First-principles data

We ran dielectric-dependent PBE0 on a-Si<sub>0.8</sub>B<sub>0.2</sub>O<sub>1.9</sub> on an InGaAs<sub>2</sub> substrate (remark: a learned potential made the glass; this method failed its lab check) and found that its theoretical dielectric film band gap (E<sub>g</sub>) is 10.119 eV.
We ran dielectric-dependent PBE0 on a-Si<sub>0.7</sub>Ga<sub>0.3</sub>O<sub>1.13</sub>N<sub>0.48</sub> on a gallium nitride substrate (remark: a learned potential made the glass) and found that its theoretical dielectric film band gap (E<sub>g</sub>) is 5.991 eV.
When a-P<sub>0.6</sub>Hf<sub>0.4</sub>O<sub>1.97</sub>N<sub>0.22</sub> on a 4H-SiC substrate is calculated with dielectric-dependent PBE0 (remark: a learned potential made the glass), the theoretical dielectric film band gap (E<sub>g</sub>) is 7.649 eV.
We ran dielectric-dependent PBE0 on a-SiO<sub>2</sub> on a Si<sub>3</sub>Ge substrate (remark: a learned potential made the glass; this method failed its lab check) and found that its theoretical dielectric film band gap (E<sub>g</sub>) is 9.830 eV.
We ran dielectric-dependent PBE0 on a-Sr<sub>0.6</sub>B<sub>0.4</sub>O<sub>0.73</sub>N<sub>0.31</sub> on a gallium antimonide substrate (remark: a learned potential made the glass; this method failed its lab check) and found that its theoretical dielectric film band gap (E<sub>g</sub>) is 4.892 eV.
When a-Dy<sub>0.6</sub>Ba<sub>0.4</sub>O<sub>1.3</sub> on a 4H-SiC substrate is calculated with dielectric-dependent PBE0 (remark: a learned potential made the glass; 4f levels left out), the theoretical dielectric film band gap (E<sub>g</sub>) is 4.816 eV.
When a-Ta<sub>0.7</sub>Ho<sub>0.3</sub>O<sub>2.2</sub> on a gallium nitride substrate is calculated with dielectric-dependent PBE0 (remark: a learned potential made the glass; 4f levels left out), the theoretical dielectric film band gap (E<sub>g</sub>) is 5.766 eV.
When a-NbO<sub>1.82</sub>N<sub>0.45</sub> on a gallium nitride substrate is calculated with dielectric-dependent PBE0 (remark: a learned potential made the glass), the theoretical dielectric film band gap (E<sub>g</sub>) is 3.741 eV.
We ran dielectric-dependent PBE0 on a-Al<sub>0.6</sub>Sr<sub>0.4</sub>O<sub>1.3</sub> on a gallium nitride substrate (remark: a learned potential made the glass) and found that its theoretical dielectric film band gap (E<sub>g</sub>) is 6.157 eV.
When a-Y<sub>0.7</sub>P<sub>0.3</sub>O<sub>1.8</sub> on a gallium nitride substrate is calculated with dielectric-dependent PBE0 (remark: a learned potential made the glass), the theoretical dielectric film band gap (E<sub>g</sub>) is 7.059 eV.
When a-Y<sub>0.7</sub>Hf<sub>0.3</sub>O<sub>1.41</sub>N<sub>0.16</sub> on a 4H-SiC substrate is calculated with dielectric-dependent PBE0 (remark: a learned potential made the glass), the theoretical dielectric film band gap (E<sub>g</sub>) is 5.026 eV.
When amorphous Dy0.7Ga0.3O1.5 on GaN is calculated with dielectric-dependent PBE0 (remark: a learned potential made the glass; 4f levels left out), the theoretical dielectric film band gap (E<sub>g</sub>) is 5.471 eV.